Simulation summary

DFT-PBEsol gives perovskite-type SrTiO3 in which magnesium replaces 1 of the strontium atoms in 8 formula units (stress-free, space group Amm2, pseudocubic axes a ≤ b ≤ c, single domain at 0 K and fixed strain) (remark: the same calculation in r2SCAN+rVV10 missed its lab check; the cell is polar, so this may be a frozen ferroelectric's response; omits the quantum motion that keeps real SrTiO3 non-polar) an average static dielectric constant of 97.7, a total (electronic + ionic) dielectric constant along a of 194, a total (electronic + ionic) dielectric constant along b of 49.3 and a static permittivity ε_c of 49.3. r2SCAN+rVV10 with PBEsol's Born charges and ε∞ predicts that Sr4Ti3O10 (Ruddlesden-Popper) ((001) film clamped to the lattice of SrRuO3, space group I4/mmm, the ideal Ruddlesden-Popper cell's axes a ≤ b, single domain at 0 K and fixed strain) (remark: this method missed its lab check; functionals disagree on whether it's polar) has an average static dielectric constant of 560, a static out-of-plane permittivity of 36.1, a total (electronic + ionic) dielectric constant along a of 820, a total (electronic + ionic) dielectric constant along b of 820 and a static permittivity ε_c of 36.1. DFT-PBEsol predicts that monoclinic P21/c ZrO2 with 6.25% cation-site Mg doping and 3.12% of O sites vacant for charge compensation (polar-phase (001) in-plane lattice, ε_∥ = +2%, this phase in its lowest-energy epitaxial orientation, single quasirandom Zr30Mg2O62 supercell) (remark: not checked against measurements) has an average clamped static dielectric constant of 19.7, an out-of-plane static dielectric constant at constant strain, long and twofold axes lying in the film plane of 21.5, an average high-frequency dielectric constant ε_∞ of 5.12, a smallest eigenvalue of the static ε_r tensor at zero strain change of 17.1, a middle eigenvalue of the static dielectric tensor at fixed strain of 20.3 and a largest principal static ε_r at constant strain of 21.5. DFT (LDA) gives rutile TiO2 with 1 substitutional Be_Ti and 1 interstitial Be in 16 formula units (lowest arrangement found, stress-free, space group C2/m, the ideal rutile cell's axes a ≤ b, single domain at 0 K and fixed strain) (remark: the same calculation in r2SCAN+rVV10 missed its lab check; the rutile cell is partly reconstructed; the rutile cell can't hold a distortion that may lower it; undoped rutile TiO2 comes out much too soft) an average static dielectric constant of 130, a total (electronic + ionic) dielectric constant along a of 72.7, a total (electronic + ionic) dielectric constant along b of 130 and a static permittivity ε_c of 187.